In2O3 (amorphous), O atom (neighbours In at 2.15 Å (which has 6 O), In at 2.17 Å (4 O), In at 2.18 Å (6 O), In at 2.24 Å (5 O); 2.6 Å from the defect) at an O vacancy with one H 2.1 Å away (charge -1; as H on metal; the missing O was bonded to 3 In; the metals nearest to the vacant site are In at 1.6 Å, In at 1.8 Å, In at 2.1 Å, In at 3.6 Å and In at 3.8 Å); LAK ΔSCF on r2SCAN geometries (remark: not checked against measurements; a learned potential made the glass; it may ionize in a larger cell; metals trap two of the electrons, and in HSE06 such forms are almost never as stable as charge +1; without the cell's charged background, about 0.2 eV higher per unit of positive charge); ΔEB(O 1s) with respect to the pristine-film O average 0.44 eV
Si4O5N2 on Si(001), Si atom (bonded to 1 H at 1.64 Å and 3 Si at 2.31 to 2.33 Å; bonded to the added H; 6.6 Å into the Si from the interface) at interstitial H (charge +1; 5.4 Å into the Si from the interface) in a stack; HSE06 (remark: one small model of the interface); ground-state Si partial charge from intrinsic atomic orbitals 0.22 e
Ga2O3 (amorphous), O atom (bonded to 3 Ga; 2.91 Å from the defect) at an O vacancy holding one H (charge +1; as H on metal; the missing O was bonded to 3 Ga; nearest metals Ga at 1.7 Å, Ga at 1.9 Å, Ga at 2.8 Å, Ga at 2.9 Å and Ga at 3.2 Å); HSE06 on r2SCAN geometries (remark: such values missed their lab check; a learned potential made the glass); electric quadrupole coupling constant C_Q of the O-17 nucleus 3.35 MHz
amorphous Al2O3 with 7.2 OH per nm², C atom (bonded to 2 H, N and C) of intact adsorbed (3-aminopropyl)triethoxysilane, coverage 0.45 per nm²; r2SCAN+rVV10 (remark: one small patch, and a learned potential made the glass; the surface is metastable, as it has a lower form); internuclear distance of the carbon-hydrogen bond 1.09 Å; internuclear distance of the carbon-nitrogen bond 1.48 Å; C-C bond distance 1.52 Å; perpendicular height above the outermost heavy atom of the adsorbate-free substrate 1.0 Å
Ag (Fm-3m), interstitial nitrogen (N_i), under 1 bar of N2, if no compound forms; r2SCAN+rVV10 on rescaled r2SCAN geometries (remark: the same calculation in r2SCAN missed its lab check on heats of solution); base-10 logarithm of the solid solubility of nitrogen at 100 °C in atoms per matrix atom -45.2; base-10 logarithm of the solid solubility of nitrogen at 400 °C in atoms per matrix atom -26.9; base-10 logarithm of the solid solubility of nitrogen at 800 °C in atoms per matrix atom -18.3
α-cristobalite SiO2(101) with 4.9 single silanols per nm², etch step (*O)SiF3 + FNO(g) → *ONO + SiF4(g) (FNO breaking the last Si-O back bond; once the site has reacted with 2 HF), 1.63 nm² cell; r2SCAN+rVV10 (remark: this method missed its lab check on barriers; a lower path may exist; the saddle may be that of another motion); activation energy from the adsorbed state 0.56 eV; TS energy relative to isolated reactants -0.01 eV; transition-state energy relative to the adsorbed products 0.29 eV
B1 PbS, gold replacing lead (AuPb); HSE06 + a hydrogenic model with r2SCAN's band mass (remark: spin-orbit coupling matters here, and is left out; less sure for a partly filled d or f shell; this method missed its lab check); (-1/0) defect level above the top of the valence band 0.00 eV; (-1/0) defect level below the bottom of the conduction band 0.80 eV
m-HfO2, silicon replacing hafnium next to tungsten replacing hafnium (SiHf–WHf), charge -2, spin 1, about C1 symmetry, nucleus: O with 1 Si at 1.67 Å, 1 Hf at 2.15 Å and 1 W at 2.15 Å, 2.15 Å from the atom with the most spin; HSE06 (remark: may be spin-contaminated); PAW-sphere p spin population of the atom -0.038 electrons